Task: estimate the rSCAN result for Ba2YInAg2S2Se4 in C2/m (remark: doubtful: it includes the strain energy of another functional's geometry).
Answer: ΔE_mix vs. Cmcm BaYAgSSe2 and Cmcm BaInAgSSe2 1.249 meV/atom